Crystal & Case & Functional & Remark & Result \\
\hline
clean Mo(110) & reaction MoO2Br2 → MoOBr2* + O* at a full inhibitor layer of acetylacetone (enol) (bound by Hacac → C5H7O2* + ½ H2; 3.3 per nm²), cell footprint 1.54 nm², gas pressure set to 10 Pa & transition-state theory on rev-vdW-DF2//r2SCAN+rVV10 & not checked against measurements; from a constrained structure, not a true saddle; its electronic state is in doubt; the adsorbed precursor is ionized, so this holds only at about one per cell; the product can fall back, so it assumes a further step that takes 1 s; the top may be a constrained point on the way into the layer; with estimated vibrations & log10 of the site-normalised net rate (s⁻¹) at 250 °C, parallel reactions not considered -5.9; log10 of the site-normalised net rate (s⁻¹) at 400 °C, parallel reactions not considered -7.8; log10 of the site-normalised net rate (s⁻¹) at 550 °C, parallel reactions not considered -9.0 \\
a-SiO$_2$ slab with 4.1 surface OH per nm² & reaction OctSH → C8H17S* + H* (by S-H scission, opening one of the surface's Si-O bonds; OctSH = 1-octanethiol), cell footprint 2.90 nm², gas pressure set to 10 Pa & transition-state theory on optB88-vdW//r2SCAN+rVV10 & r2SCAN+rVV10 missed its lab check on sticking probabilities; a lower path may exist; one patch of a glass that a learned potential made; the product can fall back, so it assumes a further step that takes 1 s; the slab has a lower form; with estimated vibrations & log10 of the site-normalised net rate (s⁻¹) at 150 °C, parallel reactions not considered -10.6; log10 of the site-normalised net rate (s⁻¹) at 250 °C, parallel reactions not considered -11.0; log10 of the site-normalised net rate (s⁻¹) at 350 °C, parallel reactions not considered -11.7; log10 of the site-normalised net rate (s⁻¹) at 450 °C, parallel reactions not considered -12.2 \\
clean Ru(0001) & reaction Ta(NtBu)(NMe2)3 → Ta(NtBu)(NMe2)2* + NMe2* (Ta(NtBu)(NMe2)3 = (tert-butylimido)tris(dimethylamido)tantalum) at a full inhibitor layer of aniline (bound by aniline → C6H6N* + ½ H2; 1.9 per nm²), cell footprint 1.57 nm², gas pressure set to 10 Pa & transition-state theory on r2SCAN+rVV10 & not checked against measurements; from a constrained structure, not a true saddle; the product can fall back, so it assumes a further step that takes 1 s; with estimated vibrations & log10 of the site-normalised net rate (s⁻¹) at 150 °C, parallel reactions not considered -8.1; log10 of the site-normalised net rate (s⁻¹) at 250 °C, parallel reactions not considered -9.3; log10 of the site-normalised net rate (s⁻¹) at 350 °C, parallel reactions not considered -10.8 \\
Cu2O(100) with 5.6 bridging OH per nm² (a model of copper's native oxide) & reaction [C6H6N]* + Ru(EtCp)2 → EtCp* + [C6H6N]Ru(EtCp) (Ru(EtCp)2 = bis(ethylcyclopentadienyl)ruthenium) at a full inhibitor layer of aniline (bound by aniline + OH* → C6H6N* + H2O; 4.2 per nm²), 1.43 nm² cell, gas at 10 Pa & transition-state theory on r2SCAN+rVV10 & not checked against measurements; a surface atom is drawn up, over an unknown barrier; from a constrained structure, not a true saddle; the final products' energy is unknown; with estimated vibrations & log10 of the site-normalised net rate (s⁻¹) at 150 °C, parallel reactions not considered -57.0; log10 of the site-normalised net rate (s⁻¹) at 250 °C, parallel reactions not considered -46.2; log10 of the site-normalised net rate (s⁻¹) at 350 °C, parallel reactions not considered -38.8 \\